First-principles data

Crystal & Space group & experiment & Method & Remark & Result \\
\hline
Ge$_2$Sb$_2$Te$_5$(0001)/NaMgAs(001) & - & - & r2SCAN+rVV10 with HSE06 band edges & - & VBM of Ge$_2$Sb$_2$Te$_5$ relative to NaMgAs -0.317 eV; CBM of Ge$_2$Sb$_2$Te$_5$ relative to NaMgAs -1.74 eV \\
Na$_2$S(111) with a LuIr$_2$(111) overlayer & - & - & r2SCAN+rVV10 & this method failed a lab check: work of separation & interfacial work of separation 1.11 J/m² \\
BP(110)/ZnWO$_4$(010) & - & - & r2SCAN+rVV10 with HSE06 band edges & - & VBM of BP relative to ZnWO$_4$ 2.69 eV; CBM of BP relative to ZnWO$_4$ 0.288 eV \\
Ru$_5$Zr$_2$SiB$_2$ & P4/mbm, No. 127 & - & r²SCAN & - & magnetization M 0.0 μ_B/atom \\
InGaZnO$_4$(11$\bar{2}$0) with a Sn$_2$S$_3$(001) overlayer & - & - & r2SCAN+rVV10 & - & interfacial work of separation 0.430 J/m²; shortest distance across the interface 2.27 Å; potential step due to the interface dipole 0.303 eV \\
Rb$_2$Se(111)/Li$_2$Se(111) & - & - & r2SCAN+rVV10 with HSE06 band edges & - & VBM of Rb$_2$Se relative to Li$_2$Se 0.427 eV; CBM of Rb$_2$Se relative to Li$_2$Se -0.618 eV \\
I4/mmm Ca4Sb2O(001) on I-42d MgGeP2(110) & - & - & r2SCAN+rVV10 & - & interfacial work of separation 0.654 J/m²; shortest distance across the interface 2.58 Å; potential step due to the interface dipole -0.990 eV \\
SiSe$_2$(010) with a CoPt(001) overlayer & - & - & r2SCAN+rVV10 & this method failed a lab check: work of separation & interfacial work of separation 1.90 J/m² \\
film of TiN(001) on β-gallia-type Al$_2$O$_3$(100) & - & - & r2SCAN+rVV10 with HSE06 band edges & - & electron Schottky barrier 1.43 eV \\
CuInSe$_2$(101)/ScAl$_3$C$_3$(0001) & - & - & r2SCAN+rVV10 with HSE06 band edges & - & VBM of CuInSe$_2$ relative to ScAl$_3$C$_3$ -1.08 eV; CBM of CuInSe$_2$ relative to ScAl$_3$C$_3$ -1.07 eV \\
orthorhombic BiVO$_4$(010) with a ZnSiN$_2$(010) overlayer & - & - & r2SCAN+rVV10 & - & interfacial work of separation 2.12 J/m²; shortest distance across the interface 1.66 Å; potential step due to the interface dipole -0.586 eV \\
η2-AlCu & - & density = 5.31 g/cm³ (η) & r²SCAN & - & crystallographic density D$_x$ 5.49 g cm⁻³; decomposition energy (negative if stable) -13 meV per atom; cohesive energy 3.98 eV/atom; D(E$_F$) 0.19 per eV per atom \\
GdTaO$_4$(11$\bar{1}$) with a ZnWO$_4$(111) overlayer & - & - & r2SCAN+rVV10 & - & interfacial work of separation 1.15 J/m²; shortest distance across the interface 2.00 Å; potential step due to the interface dipole 0.363 eV \\
Fm-3m LaBi(100) on F-43m AlSb(110) & - & - & r2SCAN+rVV10 & this method failed a lab check: work of separation & interfacial work of separation 0.600 J/m² \\
Fm-3m RbCl(110) on P2/c InTaO4(110), fit 2 & - & - & r2SCAN+rVV10 & - & interfacial work of separation 0.579 J/m²; shortest distance across the interface 2.53 Å; potential step due to the interface dipole -1.12 eV \\
Ca$_3$SnO(110) with a Cu(110) overlayer & - & - & r2SCAN+rVV10 & - & shortest distance across the interface 2.48 Å; potential step due to the interface dipole 2.25 eV \\